{"compound": "amorphous InGaZnO4 (cooled at 3 K/ps)", "system": "O atom (bonded to 1 In, 1 Ga and 2 Zn; 2.84 Å from the defect) at an O vacancy holding one H (charge +1; as H on metal; the missing O was bonded to 3 In and 1 Zn; nearest metals In at 2.1 Å, In at 2.1 Å, In at 2.5 Å, Zn at 2.7 Å and Ga at 3.1 Å)", "method": "LAK on r2SCAN geometries", "remark": "such values missed their lab check; a learned potential made the glass; the sign means little, as η is near 1", "electric quadrupole coupling constant C_Q of the O-17 nucleus [MHz]": 2.35}